r2SCAN gives GeHf$_3$O$_8$ (P-43m, #215) a calculated density of 9.59 g/cm³, a signed distance to the hull of all other phases (positive above) of 13 meV atom⁻¹ and a cohesive energy per atom of 7.13 eV/atom.
r2SCAN predicts that BaLaScOsSiO3 (P4/nmm) has a calculated density of 7.30 g/cm³, a signed distance to the hull of all other phases (positive above) of -2 meV atom⁻¹, a cohesive energy per atom of 6.51 eV/atom and a Fermi-level density of states of 0.13 per eV per atom.
r2SCAN+rVV10 gives As$_8$Bi$_{22}$PbSe$_{24}$Tc (P1, #1) a calculated density of 7.42 g/cm³ and a cohesive energy per atom of 3.03 eV/atom.
r2SCAN gives hafnium(IV) nitride (Cmcm, #63) a calculated density of 11.82 g/cm³ and a cohesive energy per atom of 7.32 eV/atom. As measured, Hf3N4 (cubic (c-Hf3N4), I-43d) has a density of 13.06 g/cm³.
r2SCAN gives Ga$_3$O$_6$Sc (R-3, #148) a calculated density of 5.73 g/cm³ and a cohesive energy per atom of 5.44 eV/atom.
r2SCAN gives B2 AuCd a calculated density of 13.65 g/cm³, a signed distance to the hull of all other phases (positive above) of 5 meV atom⁻¹, a cohesive energy per atom of 2.46 eV/atom and a Fermi-level density of states of 0.24 per eV per atom. In the lab, AuCd (trigonal, P31m) shows a density of 14.02 g/cm³ (298 K, X-ray density, X-ray diffraction).
r2SCAN+rVV10 gives Hg$_2$K$_2$MgS$_4$ (Ibam, #72) a calculated density of 4.59 g/cm³, a signed distance to the hull of all other phases (positive above) of 3 meV atom⁻¹ and a cohesive energy per atom of 2.94 eV/atom.
r2SCAN gives Ga$_{11}$O$_{18}$Zr (Cm, #8) a calculated density of 5.77 g/cm³, a signed distance to the hull of all other phases (positive above) of 72 meV atom⁻¹, a cohesive energy per atom of 5.09 eV/atom and a Fermi-level density of states of 0.05 per eV per atom.
r2SCAN+rVV10 predicts that GeSb$_7$Te$_4$ (P-3m1, #164) has a calculated density of 6.75 g/cm³, a signed distance to the hull of all other phases (positive above) of 90 meV atom⁻¹, a cohesive energy per atom of 2.79 eV/atom and a Fermi-level density of states of 0.55 per eV per atom.
PBEsol gives ordered Ta$_2$W$_9$Sb$_{0.5}$P$_{0.5}$ (P4mm, #99) a calculated density of 18.00 g/cm³, a signed distance to the hull of all other phases (positive above) of 78 meV atom⁻¹ and a Fermi-level density of states of 0.39 per eV per atom.
r2SCAN+rVV10 predicts that Mg5Sn3Si2P10 (I-4) has a calculated density of 3.03 g/cm³, a signed distance to the hull of all other phases (positive above) of 6 meV atom⁻¹ and a cohesive energy per atom of 3.67 eV/atom.
r2SCAN predicts that NaSr4O4F (I4/m) has a calculated density of 4.54 g/cm³ and a cohesive energy per atom of 4.97 eV/atom.
r2SCAN gives Ni$_4$Pd$_5$W$_3$ (Pmmm, #47) a calculated density of 13.48 g/cm³, a cohesive energy per atom of 5.27 eV/atom and a Fermi-level density of states of 0.659 per eV per atom.
r2SCAN predicts that AgBiGa$_4$Ni$_3$Rh$_2$ (P4/nmm, #129) has a calculated density of 10.16 g/cm³, a signed distance to the hull of all other phases (positive above) of 93 meV atom⁻¹, a cohesive energy per atom of 4.10 eV/atom and a Fermi-level density of states of 0.43 per eV per atom.
r2SCAN predicts that B2 RuV (Pm-3m, #221) (no spin) has a calculated density of 9.48 g/cm³, a cohesive energy per atom of 5.76 eV/atom and a Fermi-level density of states of 1.491 per eV per atom.
r2SCAN+rVV10 predicts that K2AgVSe4 (Fddd) has a calculated density of 4.10 g/cm³, a signed distance to the hull of all other phases (positive above) of -21 meV atom⁻¹ and a cohesive energy per atom of 3.58 eV/atom.
r2SCAN+rVV10 gives Bi$_2$Mo$_5$O$_{18}$ (C2, #5) a calculated density of 5.09 g/cm³, a signed distance to the hull of all other phases (positive above) of 83 meV atom⁻¹ and a cohesive energy per atom of 5.34 eV/atom.
r2SCAN predicts that PaV26 (Im-3m) has a calculated density of 6.93 g/cm³, a cohesive energy per atom of 4.75 eV/atom and a Fermi-level density of states of 1.13 per eV per atom.
r2SCAN gives tetragonal calcium metasilicate perovskite (I4/mcm, #140) a calculated density of 4.24 g/cm³, a signed distance to the hull of all other phases (positive above) of 194 meV atom⁻¹ and a cohesive energy per atom of 6.14 eV/atom. When CaSiO3 (monoclinic) is measured, the density is 2.92 g/cm³ (298 K).
rev-vdW-DF2 predicts that I$_2$SeSn$_2$ (R-3m, #166) has a calculated density of 5.42 g/cm³ and a signed distance to the hull of all other phases (positive above) of 13 meV atom⁻¹.
r2SCAN gives Li9Ti20N30 (C2/m) a calculated density of 4.30 g/cm³, a cohesive energy per atom of 5.85 eV/atom and a Fermi-level density of states of 0.113 per eV per atom.
r2SCAN predicts that BiZr8Te15 (C2/m) has a calculated density of 6.19 g/cm³, a signed distance to the hull of all other phases (positive above) of 74 meV atom⁻¹, a cohesive energy per atom of 4.36 eV/atom and a Fermi-level density of states of 0.57 per eV per atom.
r2SCAN gives CsSb$_2$V$_2$ (C2/m, #12) a calculated density of 4.33 g/cm³, a signed distance to the hull of all other phases (positive above) of 91 meV atom⁻¹, a cohesive energy per atom of 3.35 eV/atom and a Fermi-level density of states of 0.30 per eV per atom.
r2SCAN+rVV10 gives As$_2$O$_{10}$Ti$_2$Zn (P2$_1$/c, #14) a calculated density of 4.26 g/cm³, a signed distance to the hull of all other phases (positive above) of 33 meV atom⁻¹ and a cohesive energy per atom of 5.26 eV/atom.
r2SCAN gives Lu7ZrNiCuGe6 (P-1) a calculated density of 9.51 g/cm³, a signed distance to the hull of all other phases (positive above) of 103 meV atom⁻¹, a cohesive energy per atom of 4.99 eV/atom and a Fermi-level density of states of 0.62 per eV per atom.
r2SCAN+rVV10 predicts that AsLiMoO$_6$ (P4$_2$nm, #102) has a calculated density of 5.10 g/cm³ and a cohesive energy per atom of 4.92 eV/atom. In experiments on AsLiMoO6 (Pna21), the density is 4.43 g/cm³ (X-ray density).
r2SCAN gives C$_6$Pb$_5$Zr$_8$ (P2/m, #10) a calculated density of 8.37 g/cm³, a signed distance to the hull of all other phases (positive above) of 42 meV atom⁻¹, a cohesive energy per atom of 6.27 eV/atom and a Fermi-level density of states of 0.19 per eV per atom.
r2SCAN gives BeSiZr (P6$_3$/mmc, #194) a calculated density of 4.89 g/cm³, a cohesive energy per atom of 5.50 eV/atom and a Fermi-level density of states of 0.136 per eV per atom. In the lab, it shows a density of 4.95 g/cm³ (filled NiAs type, X-ray diffraction).
r2SCAN gives B$_4$Bi$_2$NaTa$_{11}$ (I-4m2, #119) a calculated density of 13.84 g/cm³, a signed distance to the hull of all other phases (positive above) of 72 meV atom⁻¹, a cohesive energy per atom of 6.94 eV/atom and a Fermi-level density of states of 0.37 per eV per atom.
r2SCAN predicts that HfZr3Ti5 (P-6m2) has a calculated density of 6.36 g/cm³, a signed distance to the hull of all other phases (positive above) of 38 meV atom⁻¹, a cohesive energy per atom of 5.18 eV/atom and a Fermi-level density of states of 0.84 per eV per atom.
r2SCAN predicts that AuC$_4$Ca (Pmma, #51) has a calculated density of 5.65 g/cm³, a signed distance to the hull of all other phases (positive above) of 69 meV atom⁻¹, a cohesive energy per atom of 6.21 eV/atom and a Fermi-level density of states of 0.25 per eV per atom.
r2SCAN predicts that rock-salt barium monoxide has a calculated density of 5.98 g/cm³, a signed distance to the hull of all other phases (positive above) of -511 meV atom⁻¹ and a cohesive energy per atom of 5.20 eV/atom. Experimentally, it has a density of 5.992 g/cm³ (rock salt, 298 K, X-ray density) and a cohesive energy of 5.12 eV per atom (atomization enthalpy at 298 K, from measured heats, thermochemical cycle).